Computed values

| compound | symmetry | functional | ΔEf [eV per atom] | measured |
|---|---|---|---|---|
| Ag2SrSiS4 | I-42m | DFT (r2SCAN) | -1.0 | - |
| GaNi2O4 | Fd-3m | DFT (PBEsol) | -1.2 | - |
| cubic aluminium nitride | F-43m | r2SCAN+rVV10 | -1.7 | AlN (wurtzite, P63mc): formation enthalpy = -318.4 kJ/mol, or -1.65 eV/atom (300 K) |
| BiRuO4 | P-1 | DFT (r2SCAN) | -1.2 | - |